D023 HfAl3 (space group I4/mmm), +1% uniaxial strain along [001] | PET-OMat-S (machine-learned potential) | cell volume per atom: 17.2 Å^3/atom
CdSnS2 (space group R3m, #160), -1.5% uniaxial strain along [1-100] | PBE+D3(BJ) (remark: without LO-TO splitting) | highest Γ-point phonon frequency: 301 cm⁻¹